WMo3S8 (space group Imm2), -1% biaxial strain in the (010) plane / GLLB-SC / computed band-gap energy 1.27 eV